## Mo₃Mg [Pm3̄n]
r2SCAN+D3(BJ)-ATM+SOC results
cell volume per atom: 15.6 Å³/atom

## SrCuO₂ [Cmcm]
r2SCAN+rVV10 results
remark: doubtful: it includes the strain energy of another functional's geometry
ΔEf: -1.96 eV/atom

## TaNiPt [Amm2], 1 + 1 superlattice
PBEsol results
calculated E_gap: 0.00 eV

## MnFeNi₄Si₂ [P4/mmm]
mBEEF results
total magnetic moment per atom: 1.03 μ_B/atom

## Nb₂C [P3̄m1]
MACE-MPA-0 (machine-learned potential) results
ΔEf: -0.53 eV/atom
experiment: Nb2C (α, orthorhombic): formation enthalpy = -186.3 kJ/mol, or -0.6436 eV/atom

## Ba2RuNbO6 [Fm-3m]
PBEsol+DMFT results
largest screened d-shell local moment in the paramagnetic phase: 0.841 Bohr magnetons
largest unscreened (instantaneous) d-shell local moment: 1.405 Bohr magnetons

## RuIn2 [P4/mmm]
PBEsol results
DOS within ~0.4 eV of EF: 0.484 states/eV per atom

## PdPtNi₆ [P6̄m2], 1 + 1 superlattice
PBEsol results
DOS within ~0.4 eV of EF: 1.630 states/eV per atom
degree of spin polarisation around EF: -62.01 %
largest single-site spin moment (m_max): 0.699 Bohr magnetons